GeSe glass, reaction Ge-Ge + H2O → Ge-OH + H-Ge of one molecule with one Ge-Ge bond, at one 2.5 Å bond picked as typical, with the attacked Ge bonded to 2 Se and 2 Ge, and the leaving Ge to 2 Se and 2 Ge at angles of 92°, 99° and 144° to the bond, before the molecule comes by r2SCAN+rVV10 (remark: a learned potential made the glass) → q_Bader(attacked Ge) 0.54 e, atoms-in-molecules (AIM) net charge of the leaving germanium 0.50 e
GeSe₂ glass, reaction Ge-Se + H2O → Ge-OH + H-Se of one molecule with one Ge-Se bond, at one 2.34 Å bond picked for a low transition state, with the attacked Ge bonded to 4 Se, and the leaving Se to 2 Ge at an angle of 103° to the bond, in the product by r2SCAN+rVV10 (remark: a learned potential made the glass) → q_Bader(attacked Ge) 1.39 e, atoms-in-molecules (AIM) net charge of the leaving selenium -0.18 e, Bader charge of the molecule-derived O -1.24 e, Bader charge on the transferred H atom -0.01 e